Computed values

1. tantalum nitride (TaN) (space group I4_1md): HSE06 hybrid DFT calculated bandgap 1.01 eV [expt.: TaN (ε, hexagonal, P-62m): band gap = 0 eV (a metal, no gap)]
2. D03 trimanganese silicide: PBEsol+DMFT largest long-lived d-shell local moment in the paramagnetic state 2.227 μB, largest unscreened (instantaneous) d-shell local moment 2.700 μB
3. BaSrHgBi2 (space group Cmc2_1): r2SCAN meta-GGA mean atomic volume 37.2 Å3/atom
4. In3AlO6 (space group R-3), zinc dopant on an aluminum site (site 1 of 2), 1 out of 4: optB88-vdW net spin magnetisation per cell 1 μB, maximum site-projected spin moment 0.105 μB
5. ZrNiSi (space group Imm2): HSEsol electronic DOS in a window of about ±0.4 eV centered on the Fermi energy 0.439 states/eV per atom
6. SrAuBi2 (100) (space group P4/nmm), d_slab = 7.1 Å: r2SCAN+SOC electronic DOS in a window of about ±0.2 eV centered on the Fermi energy 0.620 states/eV per atom
7. D03 triiron silicide, manganese dopant on an iron site (next to 4 Fe and 4 Si), x_Mn = 16.7%: PBEsol+DMFT largest long-lived d-shell local moment in the paramagnetic state 2.202 μB, largest unscreened (instantaneous) d-shell local moment 2.511 μB
8. Cs3RbTe2 (space group P-4m2), neutral cesium vacancy (site 2 of 3), 24-atom simulation cell: AM05 net spin magnetisation per cell 0.999 μB, maximum site-projected spin moment 0.081 μB